Calculated properties

Calculations on the TiW4(110) surface [I4/m] (film thickness 5.0 Å) with r2SCAN+rVV10 yield a specific surface energy of 4.34 J/m^2.
Calculations on the Ra2PdO3(001) surface [Immm] (film thickness 6.7 Å) with HSE12s yield a calculated Eg of 2.07 eV.
With HSE06, we obtain for the YPdGe2(001) surface [Cmcm] (film thickness 4.3 Å) (remark: doubtful: it includes the strain energy of another functional's geometry) a specific surface energy of 1.08 J/m^2.
Calculations on Mn6FeCo5 [Immm] with PBEsol yield a total magnetic moment per atom of 1.90 μ_B/atom.
With r2SCAN+rVV10, we obtain for AgMnBr3 [C2/m] a total magnetic moment per atom of 1.00 μ_B/atom.
Calculations on substitutional Zr on the Hf site in HfVCo4 [F-43m] (1 of 4 replaced) with HSE06 (remark: doubtful: it includes the strain energy of another functional's geometry) yield a ΔE_sub of 0.05 eV.
Calculations on the Ba3Ag2Zn4(001) surface [C2/m] (film thickness 8.9 Å) with r2SCAN yield a specific surface energy of 0.52 J/m^2.
With r2SCAN+D3(BJ)-ATM, we obtain for a neutral N interstitial in ordered Sc0.5In0.5N [C2/c] (32 atoms per supercell) a calculated largest spacing between adjacent energy levels near the Fermi level of 0.895 eV and a calculated E_LUMO − E_HOMO of 0.217 eV.